Computed values

According to DFT-PBEsol, TiMoN2 in P4/mmm, tetragonal (remark: doubtful: it includes the strain energy of another functional's geometry) has a formation energy of -1.08 eV/atom.